First-principles data

With r2SCAN on r2SCAN+rVV10 geometries, we obtain for a surface Zn atom (bonded to 3 O, and to O of the adsorbate; 1.2 Å below the adsorbate-free surface's top heavy atom) beside reacted iPrOH (split into C3H7O (on Zn) and H (on O)) on hydroxylated wurtzite ZnO(0001) with a bridging OH density of 5.6 × 10¹⁴ cm⁻² (coverage 0.92 per nm²) (remark: the slab has an unscreened polarization field; other products may be lower) a Bader charge on Zn in the ground state of 1.29 e and a final-state partial charge on Zn from Bader analysis, including the charge of the core hole of 1.87 e.